compound	case	functional	remark	result
amorphous InGaZnO4 with 6.9 OH per nm²	Si atom (bonded to 3 H and N; one of 2 alike) of intact adsorbed trisilylamine, coverage 0.86 per nm²	r²SCAN+rVV10	one small patch, and a learned potential made the glass; the surface is metastable, as it has a lower form; at best metastable, as a reacted form is lower	bond length Si-H 1.49 Å; bond length Si-N 1.74 Å; height above the adsorbate-free surface's top heavy atom 2.2 Å
gaseous Co(CO)(NO)(OH2)	name: aqua(carbonyl)(nitrosyl)cobalt	r²SCAN-D4//ωB97X-D3(BJ)	not checked against measurements	vertical ionization energy 7.11 eV; adiabatic ionization energy 7.04 eV; vertical electron affinity 0.51 eV; adiabatic electron affinity (the anion is in loosely held pieces) 1.01 eV
amorphous In-Ga-Zn-O (In:Ga:Zn = 1:1:4)	O atom (neighbours Zn at 1.99 Å (which has 3 O), In at 2.16 Å (5 O), Zn at 2.16 Å (4 O), In at 2.39 Å (6 O); 2.31 Å from the defect) at an O vacancy holding two H (charge +1; as two H on metals; the missing O was bonded to 2 In and 2 Zn; nearest metals Zn at 2.0 Å, In at 2.0 Å, Zn at 2.2 Å, In at 2.9 Å and Ga at 3.0 Å)	HSE06 on r²SCAN geometries	a learned potential made the glass; the structure isn't a minimum in HSE06; this form is never the stable one in HSE06	isotropic ¹⁷O hyperfine coupling -57.0 MHz; principal ¹⁷O hyperfine value (smallest in size) -25.0 MHz; principal ¹⁷O hyperfine value (middle in size) -25.0 MHz; principal ¹⁷O hyperfine value (largest in size) -120 MHz
the gas-phase reaction Sn(CH2SiMe3)Cl3 → SnCl3 + CH2SiMe3	-	a collision-limit estimate on ωB97M(2)//PBE0-D3(BJ)	not checked against measurements	log10 of an upper bound on the high-pressure rate constant in s⁻¹ (200 °C) -13.2; log10 of an upper bound on the high-pressure rate constant in s⁻¹ (300 °C) -7.3; log10 of an upper bound on the high-pressure rate constant in s⁻¹ (400 °C) -3.2
thermal ALD of ruthenium on Ru(0001) with RuH2(PF3)4 as the precursor, followed by HI and then H2	doses: 10 Pa for 2 s then 100 Pa for 10 s then 100 Pa for 10 s, with 5 s purges	a mean-field microkinetic model on optB88-vdW//rev-vdW-DF2 (worse than guessing on published processes)	this model missed its lab check; no growth of Ru; that may be false, as this functional puts deposition too far uphill; not yet steady	net Ru growth per cycle (200 °C) 0.14 atoms/nm²
PFO adsorbed on Rh(111)	-	rev-vdW-DF2	-	shortest bond from adsorbate O to surface Rh 2.18 Å; shortest bond from adsorbate P to surface Rh 2.24 Å; O-P bond length within the adsorbate 1.55 Å; P-F bond length within the adsorbate 1.59 Å
gas-phase EI fragmentation SiCl4 + e⁻ → [SiCl3]⁺ + Cl + 2e⁻	-	PBE0-D3(BJ)//ωB97X-D3(BJ)	not checked against measurements	thermochemical threshold energy at 0 K 12.50 eV
Mo(N(CH3)2)3 adsorbed on Si-terminated hexagonal MoSi2(10-11)	-	r²SCAN+rVV10//rev-vdW-DF2	the same calculation in rev-vdW-DF2 missed its lab check	formation energy (against Mo(s), CH4(g), NH3(g) and H2(g)) 4.71 eV
tetragonal P42/nmc HfO2 with Ce substituting 6.25% of the cations	Hf30Ce2O64 SQS supercell, one configuration, matched to the polar phase's (111) plane at +1% biaxial strain, own lowest-energy orientation	r²SCAN	not checked against measurements; the tetragonal cell is distorted, and is tetragonal only on average	mean optical permittivity 4.81
amorphous In-Ga-Zn oxide (In:Ga:Zn = 3:1:2)	O atom (neighbours Zn at 1.98 Å (which has 4 O), Zn at 2.08 Å (4 O), In at 2.14 Å (6 O), In at 2.16 Å (6 O)), defect-free, quenched sample 6	HSE06 ΔSCF on r²SCAN geometries	not checked against measurements; a learned potential made the glass	core-level O 1s binding-energy shift (relative to its element's mean in the defect-free film) -0.09 eV
Pca2_1 HfO2 (011) slab in vacuum (8 cation layers)	ε_biaxial = +1.5%, 1 OH⁻(ads) on P+ and 1 H⁺(ads) on P− per cell of area 38 Å², polar axis ∥ [001]	LDA on r²SCAN+rVV10 geometries	not checked against measurements; sensitive to the arrangement of H	vacuum level at the polarization's positive face minus that at its negative face 1.35 eV
clean TiN(100) surface	Zr atom (bonded to 4 N, and to N of the surface) of intact adsorbed Zr(NMe2)4, at a coverage of 0.86/nm²	r²SCAN ΔSCF on r²SCAN+rVV10 geometries	not checked against measurements; less sure for a transition metal in a compound	core-level Zr 3d5/2 binding-energy shift (relative to Zr bonded to 4 N in gaseous Zr(NMe2)4, after adding the adsorbate-free surface's work function) -2.05 eV; initial-state part of the Zr 3d5/2 shift (relative to Zr bonded to 4 N in gaseous Zr(NMe2)4, after adding the adsorbate-free surface's work function) 0.81 eV; final-state (screening) part of the Zr 3d5/2 shift (relative to Zr bonded to 4 N in gaseous Zr(NMe2)4, after adding the adsorbate-free surface's work function) -2.86 eV
extra Zn atom in low-density amorphous SiO2	average of the lowest-energy sites of the cells	DD-PBE0 on r²SCAN geometries	not checked against measurements; the glass is a bond-switching model	transition level above valence band (+2/0) 5.39 eV
the gas-phase reaction RhHBr2 → RhBr + HBr	-	CCSD(T)//PBE0-D3(BJ)	not checked against measurements; a ground state's spin is unsure; spin-orbit coupling is treated only roughly	reaction enthalpy at 298 K 137.7 kJ/mol
1.5% biaxially compressed SiO2/Si(001)	Si atom (bonded to 1 H at 1.47 Å and 3 O at 1.61 to 1.63 Å; 3.6 Å into the amorphous SiO2 from the interface) in a stack	HSE06 ΔSCF	atoms' shifts narrowly missed their lab check; one small model of the interface; the frozen core made Si's shifts 12% too large in test molecules; includes this model's interface dipole	core-level Si 2p binding-energy shift (relative to the mean line inside the Si) 3.58 eV
(2×1)-reconstructed Si(100) carrying one H on every dimer atom	etch step (*Si)2(*SiH)SiH + H2O(g) → (*Si)2SiH(OH) + *SiH2 (H2O breaking the Si-Si dimer bond), surface unit cell of 1.18 nm²	transition-state theory on ωB97M-V//r²SCAN+rVV10	r2SCAN+rVV10 missed its lab check on barriers	log10 of the rate of crossing the barrier in s⁻¹ (from the gas at 1 Torr, per free site, 25 °C) -18.0; log10 of the rate of crossing the barrier in s⁻¹ (from the gas at 1 Torr, per free site, 250 °C) -9.1; log10 of the rate of crossing the barrier in s⁻¹ (from the gas at 1 Torr, per free site, 600 °C) -4.3; log10 of the rate constant of crossing the barrier in s⁻¹ (from the adsorbed state, 25 °C) -12.4; log10 of the rate constant of crossing the barrier in s⁻¹ (from the adsorbed state, 250 °C) -2.1